DFT results

## amorphous InGaZnO4 cooled from the melt at 270 K/ps, O atom (of a hydroxyl; neighbours Ga at 1.86 Å (which has 4 O), In at 2.20 Å (5 O); H at 0.967 Å; 0.97 Å from the defect) at interstitial H (charge -1; as a hydroxyl; nearest metals Ga at 2.5 Å, In at 2.7 Å, Zn at 3.0 Å, In at 3.4 Å and In at 3.5 Å)
DFT (r2SCAN) results
remark: not checked against measurements; a learned potential made the glass; it may ionize in a larger cell; metals trap two of the electrons, and in HSE06 such forms are almost never as stable as charge +1; without the cell's charged background, about 0.2 eV higher per unit of positive charge; with the core hole its sign may differ
initial-state ΔBE(O 1s) vs. the O mean in the defect-free film: 1.14 eV
initial-state oxygen 1s core-electron binding energy minus that of the same atom without the defect: 1.73 eV